With r²SCAN+rVV10, we obtain for the etch step HF(g) → F (on 1 Ga) + H (on 1 Sb) (HF splitting its H-F bond, starting over Ga and Sb) on bare GaSb(110) (1.58 nm² cell) (remark: charges from the smooth valence density) a summed Bader partial charge of the atoms supplied by the gas (transition state) of -0.54 e and a sum of the Bader charges of the atoms from the gas phase (products adsorbed) of -0.97 e.